Calculated properties

low-density a-InGaZnO$_{4}$ (ρ = 5.24 g/cm³), O atom (bonded to 1 Ga and 2 Zn; 2.81 Å from the defect) at interstitial H (charge -1; as H on metal; nearest metals Zn at 1.6 Å, Zn at 1.8 Å, Zn at 3.3 Å, Ga at 3.4 Å and Ga at 3.7 Å) by HSE06 on r2SCAN geometries (remark: such values missed their lab check; a learned potential made the glass; usually not the lowest form at this charge; the sign means little, as η is near 1) -> NQCC C_Q for ¹⁷O 4.44 MHz
dissociation of adsorbed CH$_{3}$CHOH into adsorbed CH$_{3}$CHO and H on Cu(111) by harmonic transition-state theory on rev-vdW-DF2 (remark: this method missed its lab check on barriers) -> log10 of the forward rate constant in s⁻¹ at 200 °C 9.6, log10 of the forward rate constant in s⁻¹ at 300 °C 10.5, log10 of the forward rate constant in s⁻¹ at 400 °C 11.2, log10 k$_{b}$ (s⁻¹ per site, unit coverages) at 300 °C 5.3